DFT results

MgCd2WN4 in I-42m
functional: DFT-HSE06
theoretical smallest direct gap: 3.278 eV

HgIn4P4Se in R3m
functional: DFT-PBEsol
theoretical smallest direct gap: 0.211 eV

tetragonal In2AgAsS2 in I-4m2, at a pressure of 2 GPa
functional: evGW@r2SCAN
theoretical smallest direct gap: 0.769 eV

monoclinic CaPbSn2Te4 (calcium lead tin telluride) in P2/m
functional: DFT-r2SCAN
theoretical smallest direct gap: 0.779 eV

trigonal Al2InPAs2 in P3m1
functional: r2SCAN+D3(BJ)
theoretical smallest direct gap: 1.480 eV

LiNbO3-type ZnSnO3 in R3c
functional: DD-r2SCANH
theoretical smallest direct gap: 4.133 eV
measured: band gap 3.4 eV

tetragonal Ba2NaSbO in P4/mmm
functional: LC-ωPBE
theoretical smallest direct gap: 4.583 eV

2H-SiC in P63mc, +1.2% uniaxial strain along [1-100]
functional: SCAN+rVV10
theoretical smallest direct gap: 4.372 eV
measured: unstrained SiC (cubic, F-43m): smallest direct gap 6.0 eV (300 K)